{"formula": "Al₂Ga₂InAs₅", "sg": "I-4m2, #119", "xc": "DFT-PBEsol", "remark": "doubtful", "mean electronic relative permittivity": 13.18, "long-wavelength refractive index (mean over directions)": 3.631}
{"formula": "spinel magnesium orthosilicate", "case": "biaxial ε_∥ = +3%, (110) plane", "experimental value": "unstrained Mg2SiO4 (forsterite): refractive index 1.67 (at 589 nm, single value for birefringent crystal)", "xc": "DFT (LDA)", "mean electronic relative permittivity": 3.071, "long-wavelength refractive index (mean over directions)": 1.752}
{"formula": "Sc2InAlGaN5", "sg": "Cm", "xc": "r2SCAN+D3(BJ)-ATM", "mean electronic relative permittivity": 7.566, "long-wavelength refractive index (mean over directions)": 2.751}
{"formula": "Ga₂Te₂S", "sg": "Cc, #9", "xc": "GAM", "mean electronic relative permittivity": 6.986, "long-wavelength refractive index (mean over directions)": 2.643}
{"formula": "Rb₆OTe₂", "sg": "Fm-3m, #225", "case": "at the lattice parameters of Cs₆OTe₂", "xc": "N12", "remark": "doubtful", "mean electronic relative permittivity": 4.250, "long-wavelength refractive index (mean over directions)": 2.061}
{"formula": "zirconium tungstate (ZrW₂O₈)", "sg": "P-3m1, #164", "xc": "N12", "mean electronic relative permittivity": 3.534, "long-wavelength refractive index (mean over directions)": 1.880, "birefringence (extraordinary less ordinary index)": -0.124}
{"formula": "K2PdO3", "sg": "C2/m", "xc": "SOGGA11", "remark": "doubtful", "mean electronic relative permittivity": 5.996, "long-wavelength refractive index (mean over directions)": 2.449}
{"formula": "lanthanum lutetium oxide (LaLuO₃)", "sg": "P-6m2, #187", "xc": "DFT-r2SCAN", "mean electronic relative permittivity": 3.439, "long-wavelength refractive index (mean over directions)": 1.855, "birefringence (extraordinary less ordinary index)": 0.240}
{"formula": "Ba2In2O5", "sg": "Ima2", "case": "+1% biaxial strain in the (001) plane", "xc": "DFT-PBEsol", "remark": "doubtful", "mean electronic relative permittivity": 4.694, "long-wavelength refractive index (mean over directions)": 2.167}
{"formula": "FrAu3S2", "sg": "C2/m", "xc": "DFT-PBEsol", "mean electronic relative permittivity": 5.931, "long-wavelength refractive index (mean over directions)": 2.435}
{"formula": "Mg₄TeO₃", "sg": "P6₃mc, #186", "xc": "DFT-PBEsol", "mean electronic relative permittivity": 4.247, "long-wavelength refractive index (mean over directions)": 2.061, "birefringence (extraordinary less ordinary index)": 0.043}
{"formula": "Zn₃BeTe₄", "sg": "P-43m, #215", "xc": "PBEsol+U+D3(BJ)-ATM", "mean electronic relative permittivity": 8.390, "long-wavelength refractive index (mean over directions)": 2.897, "birefringence (extraordinary less ordinary index)": 0.000}
{"formula": "InCd₂KSe₂S₂", "sg": "Fmm2, #42", "xc": "DFT-PBEsol", "remark": "doubtful", "mean electronic relative permittivity": 6.222, "long-wavelength refractive index (mean over directions)": 2.494}
{"formula": "Sc₃Cd₃As₃SeS₂", "sg": "Cm, #8", "xc": "r2SCAN+D3(BJ)", "mean electronic relative permittivity": 6.865, "long-wavelength refractive index (mean over directions)": 2.620}
{"formula": "BaLuO6Br", "sg": "P312", "case": "at 9 GPa", "xc": "DFT-PBEsol", "remark": "doubtful", "mean electronic relative permittivity": 4.248, "long-wavelength refractive index (mean over directions)": 2.061}
{"formula": "Pb₅Sn₃O₁₂", "sg": "P1, #1", "case": "biaxial ε_∥ = +0.5%, (001) plane", "xc": "DFT-PBEsol", "remark": "doubtful", "mean electronic relative permittivity": 7.425, "long-wavelength refractive index (mean over directions)": 2.725}